Simulation summary

Calculations on ordered Cs0.5K1.5AuBi in Pm, monoclinic with HSE06 hybrid DFT yield an isotropic aggregate VP of 1.984 km s⁻¹, a speed of sound (shear waves, polycrystal) of 1.025 km s⁻¹ and a Debye temperature from elastic constants of 101.2 K.
With HSE06 hybrid DFT, we obtain for TiNbAu in P4/nmm (at 4 GPa) a D(E) averaged from about 0.2 eV below to about 0.2 eV above EF of 0.689 states/eV per atom.
Calculations on Rb2CuBi in Cmcm with DFT (PBEsol) yield a ΔHf of -0.17 eV atom⁻¹.
With r²SCAN+rVV10, we obtain for Mo3AlNi2 in P3m1 a ΔHf of 0.16 eV atom⁻¹.
With r²SCAN+D3(BJ), we obtain for BiSb3P4Se4 in P1 (on the lattice of BiSb3P4S4) (remark: without LO-TO splitting) an ω_max(Γ) of 431 cm^-1.
Calculations on Ca2AgSn in P4/mmm, tetragonal with BLYP (remark: doubtful) yield a mean Fermi speed of 7.029 10⁵ m/s.
With HSE06 hybrid DFT, we obtain for MgHf3N4 in Pm-3m (+1.2% shear strain between [001] and [110]) (remark: without LO-TO splitting) an ω_max(Γ) of 558 cm^-1.
With HSE06 hybrid DFT, we obtain for Cs2NaAsBr6 in Fm-3m, cubic a calculated direct band gap of 3.438 eV.
Calculations on ordered MgSiP0.5SbAs0.5 in C2, monoclinic with HSE06 hybrid DFT yield a conduction-band effective mass of 0.22 m0.
Calculations on YHfCu in P4/nmm, tetragonal with DFT (PBEsol) (remark: without LO-TO splitting) yield an ω_max(Γ) of 192 cm^-1.
With PET-OMAD-S (machine-learned potential), we obtain for YZrSb2 in R-3m, rhombohedral a bulk modulus of 83 GPa.
Calculations on InGa5NPSb4 in Pmm2, orthorhombic with MACE-MPA-0 (machine-learned potential) yield a mean atomic volume of 25.3 Å³ per atom.
With r2SCAN meta-GGA, we obtain for ScTiMn4 in F-43m, cubic (remark: doubtful) a D(E) averaged from about 0.2 eV below to about 0.2 eV above EF of 0.445 states/eV per atom, a spin polarization near the Fermi level of 54.26 % and a highest spin magnetic moment among all atomic sites of 1.451 μ_B.
With HSE06 hybrid DFT, we obtain for TiZn2Si in P4/mmm, tetragonal ((001) plane strained biaxially by +2%) a D(E) averaged from about 0.2 eV below to about 0.2 eV above EF of 0.211 states/eV per atom, a mean Fermi speed of 8.446 10⁵ m/s, a strain energy per atom of 9.878 meV/atom and an average in-plane stress (tensile positive) of 5.287 GPa.
Calculations on ordered PtSe0.5S0.5 in Fmmm, orthorhombic with PET-OMAD-S (machine-learned potential) yield a Debye temperature from elastic constants of 183.4 K.
With r2SCAN meta-GGA, we obtain for Cu2ZnSiS2Se2 in C2, monoclinic (remark: without LO-TO splitting) an ω_max(Γ) of 479 cm^-1.
With DFT (PBEsol), we obtain for Ba2CuAuO4 in P4/mmm (-3% biaxial strain in the (100) plane, other dimensions held) a highest spin magnetic moment among all atomic sites of 0.000 μ_B, a strain energy per atom of 17.73 meV/atom and an average in-plane stress (tensile positive) of -6.181 GPa.
With SOGGA, we obtain for ScZrMo4 in F-43m, cubic a mean atomic volume of 17.6 Å³ per atom.
With HISS, we obtain for TiTaCu2 in P2/m, monoclinic a D(E) averaged from about 0.2 eV below to about 0.2 eV above EF of 0.596 states/eV per atom and a mean Fermi speed of 4.801 10⁵ m/s.
Calculations on ScAgAu in I4mm, tetragonal with DFT (PBEsol) yield a D(E) averaged from about 0.2 eV below to about 0.2 eV above EF of 0.366 states/eV per atom, a mean Fermi speed of 5.433 10⁵ m/s, a Voigt–Reuss–Hill shear modulus of 48.35 GPa, a modulus of elasticity (Hill average) of 128.1 GPa, a second-order elastic constant C11 of 147.8 GPa and a second-order elastic constant C12 of 118.1 GPa.
Calculations on Ti3AlC in Pm-3m, cubic ((001) plane strained biaxially by +2.4%) with TPSS yield a D(E) averaged from about 0.2 eV below to about 0.2 eV above EF of 0.665 states/eV per atom, a strain energy per atom of 16.80 meV/atom and an average in-plane stress (tensile positive) of 8.060 GPa.
With BLYP, we obtain for YLuV2Se8 in I-4, tetragonal ((001) plane strained biaxially by -0.75%) a calculated direct band gap of 0.182 eV.
Calculations on Ba2GaTaO6 in Fm-3m, cubic with r2SCAN meta-GGA yield a ΔHf of -3.05 eV atom⁻¹.
Calculations on BeZn3SSe3 in P3m1 with SCAN+rVV10 yield a calculated direct band gap of 2.353 eV.
Calculations on Nb7Au in P4/mmm, tetragonal (at 4 GPa) with r²SCAN+SOC yield a D(E) averaged from about 0.2 eV below to about 0.2 eV above EF of 0.834 states/eV per atom.
Calculations on ordered InP0.5Sb0.5 in Cm, monoclinic with PET-OMAD-S (machine-learned potential) yield a ΔHf of -0.11 eV atom⁻¹.
With DFT (PBEsol), we obtain for ordered CdS0.2Se0.8 in R3m, rhombohedral a ΔHf of -0.58 eV atom⁻¹.
Calculations on Rb2CaCdF6 in Fm-3m, cubic with rev-vdW-DF2 yield a harmonic mean of the directional hole effective masses of 1.588 m0.
Calculations on ZnCu3O4 in Pmm2 with PBEsol+SOC yield a D(E) averaged from about 0.2 eV below to about 0.2 eV above EF of 0.486 states/eV per atom and a highest spin magnetic moment among all atomic sites of 0.000 μ_B.
With r2SCAN meta-GGA, we obtain for ordered K0.5Na0.5LiTe in P4mm, tetragonal a ΔHf of -1.21 eV atom⁻¹.
Calculations on WCu2 in P6/mmm (on the lattice of TiCu2) with HSE06 hybrid DFT (remark: doubtful) yield a mean Fermi speed of 3.629 10⁵ m/s.
Calculations on Sb3GaN2As2 in Amm2, orthorhombic with HSE06 hybrid DFT yield a softest optical mode frequency at q = 0 (negative if unstable) of -164.0 cm^-1.